Calculated properties

With PET-OMAD-S (machine-learned potential), we obtain for MgZnO2 in P3m1 a total energy with respect to the C2/m structure of 5.76 meV per atom.
With DFT (PBE), we obtain for alpha-gallium sesquioxide (remark: doubtful: it includes the strain energy of another functional's geometry) a total energy with respect to the C2/m structure of 29.27 meV per atom.